First-principles data

| formula | system | functional | remark | result |
|---|---|---|---|---|
| bare Si(100) in the p(2×2) buckled-dimer reconstruction | surface Si atom (bonded to 3 Si, and to C of the adsorbate; 0.3 Å below the adsorbate-free surface's top heavy atom) beside reacted AlHMe2 (split into CH4Al (on Si) and CH3 (on Si)), 0.85 nm⁻² coverage | r2SCAN+rVV10 | other products may be lower | shortest bond length Si-Si 2.33 Å; longest bond length Si-Si 2.41 Å; bond length Si-C (to the adsorbate) 1.89 Å |
| bare C54-TiSi2(001) | surface Si atom (bonded to 2 Si and 4 Ti, and to Si of the adsorbate; 0.2 Å below the adsorbate-free surface's top heavy atom) beside intact adsorbed trisilylamine, coverage 0.64 per nm² | r2SCAN+rVV10 | the thin slab distorts; the surface is metastable, as it has a lower form; at best metastable, as a reacted form is lower; a bond of the surface opens | shortest bond length Si-Si 2.35 Å; longest bond length Si-Si 2.61 Å; shortest bond length Si-Ti 2.50 Å; longest bond length Si-Ti 2.74 Å; bond length Si-Si (to the adsorbate) 2.46 Å |